Zr3O2 (Amm2) by PBEsol → K_0 159 GPa
Y3Ru3Ga (#63) by r2SCAN → K_0 105 GPa
TiTaO3N (#4) by r2SCAN → K_0 246 GPa
cubic perovskite barium bismuth oxide by r2SCAN → K_0 122 GPa; vs experiment: BaBiO3 (C2/m): bulk modulus 157 GPa (high-pressure X-ray diffraction)